Computed values

Calculations on a (110) film of Ag3CuAl2 (about 9 Å thick (on the ordered crystal's own axes), with Ir for the outermost Ag) with PBEsol (remark: doubtful) yield a density of states within about 0.2 eV of the Fermi energy of 0.507 states/eV per atom.